DFT-LDA gives ZrHfAl4C5 (R3m) (at 1.5 GPa) a DOS near EF (about ±0.4 eV) of 0.157 states/eV per atom.
r2SCAN meta-GGA predicts that NiTi2 (Fd-3m) (at 6 GPa) (remark: doubtful: the average over energy may be far from the value at the Fermi level itself, and can even change the other way) has a DOS near EF (about ±0.4 eV) of 1.231 states/eV per atom.
r2SCAN meta-GGA gives CaMg4Y (P-6m2) (+0.8% biaxial strain in the (0001) plane) a DOS near EF (about ±0.4 eV) of 0.720 states/eV per atom.
r2SCAN meta-GGA gives Pb3La5 (P63/mcm) a DOS near EF (about ±0.4 eV) of 0.870 states/eV per atom.
DFT (PBEsol) gives MoHfSi (Pnma) (under biaxial strain of +4.5% in the (001) plane) (remark: doubtful: the average over energy may be far from the value at the Fermi level itself, and can even change the other way) a DOS near EF (about ±0.4 eV) of 0.460 states/eV per atom.
LDA+U gives CdSnZnO3 (P4mm) a DOS near EF (about ±0.4 eV) of 0.135 states/eV per atom.
DFT-LDA predicts that Zr4Hf3N7 (C2/m) has a DOS near EF (about ±0.4 eV) of 0.300 states/eV per atom.
r2SCAN meta-GGA predicts that MoSTe (F-43m) (in the SnSTe lattice) (remark: doubtful) has a DOS near EF (about ±0.4 eV) of 0.830 states/eV per atom.
r2SCAN meta-GGA gives Re3WO12 (Pmm2) (+0.8% uniaxial deformation along [100]) (remark: doubtful) a DOS near EF (about ±0.4 eV) of 0.309 states/eV per atom.
DFT (PBE) predicts that VMo2Ta3C6 (Pm) has a DOS near EF (about ±0.4 eV) of 0.451 states/eV per atom.
DFT-LDA gives Sn2Si4C3Ge3 (P3m1) a DOS near EF (about ±0.4 eV) of 0.268 states/eV per atom.
DFT (PBEsol) predicts that NbZrGe2 (Immm) has a DOS near EF (about ±0.4 eV) of 0.470 states/eV per atom.
DFT (PBE) predicts that Ti3Nb3Al2C4 (P3m1) has a DOS near EF (about ±0.4 eV) of 0.321 states/eV per atom.
DFT (PBEsol) predicts that Co4NbTa (P-6m2) (+2% equibiaxial strain in (0001), other strain components zero) has a DOS near EF (about ±0.4 eV) of 1.465 states/eV per atom, a spin polarization near the Fermi level of -8.53 %, a largest atomic spin magnetic moment of 0.806 μ_B and a mean biaxial stress (tension positive) of 10.20 GPa.
revTPSS predicts that Ir2MoZrSi2 (Pmc21) has a DOS near EF (about ±0.4 eV) of 0.485 states/eV per atom.
DFT (PBEsol) predicts that TaVGe4 (Pmc21) has a DOS near EF (about ±0.4 eV) of 0.567 states/eV per atom.
AM05 predicts that MoZr2NbB8 (Pmmm) has a DOS near EF (about ±0.4 eV) of 0.291 states/eV per atom.
DFT (PBEsol) gives V3Se4 (C2/m) (AFM stacking of FM (010) layers) a DOS near EF (about ±0.4 eV) of 0.617 states/eV per atom, a largest atomic spin magnetic moment of 1.567 μ_B and an energy difference E − EFM (reference initialized as FM) of -3.25 meV per V atom.
WC predicts that Ni9Fe2Mn (P-3m1) (under biaxial strain of +1.5% in the (0001) plane) has a DOS near EF (about ±0.4 eV) of 0.837 states/eV per atom, a spin polarization near the Fermi level of -34.89 % and a largest atomic spin magnetic moment of 3.145 μ_B.
PBE+D3(BJ) predicts that Bi4Nb2Te5Se (P3m1) (on the lattice of Bi4Sb2Te5Se) has a DOS near EF (about ±0.4 eV) of 0.924 states/eV per atom.
DFT-LDA predicts that ZnLiC12 (P6/mmm) has a DOS near EF (about ±0.4 eV) of 0.136 states/eV per atom.
DFT (PBE) predicts that Al8CuAg3 (C222) (under biaxial strain of -1.6% in the (001) plane) (remark: doubtful) has a DOS near EF (about ±0.4 eV) of 0.309 states/eV per atom and an elastic strain energy of 3.933 meV per atom.
DFT (PBE) predicts that Al12NbTa2Ti (Pmmm) (strained +6.75% in shear between [010] and [001]) has a DOS near EF (about ±0.4 eV) of 0.254 states/eV per atom, an elastic strain energy of 23.43 meV per atom and a σ_shear of 6.947 GPa.
DFT (PBE) predicts that MoB2 (P63/mmc) (at 8 GPa) has a DOS near EF (about ±0.4 eV) of 0.284 states/eV per atom.
PBE+D3(BJ) predicts that TiHf2WS5Se3 (Pm) has a DOS near EF (about ±0.4 eV) of 0.452 states/eV per atom.
DFT (PBE) predicts that NbZrSi2O8 (I-4m2) (+3% biaxial strain in the (110) plane, other dimensions held) has a DOS near EF (about ±0.4 eV) of 0.259 states/eV per atom.
DFT (PBEsol) predicts that Zr3O (R32) (strained +2.25% in shear between [0001] and [1-100]) has a DOS near EF (about ±0.4 eV) of 0.639 states/eV per atom, an elastic strain energy of 2.156 meV per atom and a σ_shear of 1.706 GPa.
DFT-LDA gives Ge3Si5C4 (Pm) (under biaxial strain of +1.2% in the (100) plane) a DOS near EF (about ±0.4 eV) of 0.168 states/eV per atom.
MS2 predicts that La2Zn17 (R-3m) has a DOS near EF (about ±0.4 eV) of 0.265 states/eV per atom.
GFN1-xTB (tight binding) gives Si2CGe (P3m1) a DOS near EF (about ±0.4 eV) of 0.076 states/eV per atom.
r2SCAN meta-GGA predicts that NbO2 (Imma) has a DOS near EF (about ±0.4 eV) of 0.222 states/eV per atom.
DFT (PBEsol) predicts that Zr2CN (Fmmm) has a DOS near EF (about ±0.4 eV) of 0.235 states/eV per atom and an energy relative to the Pmmn ordering of -0.648 meV per atom.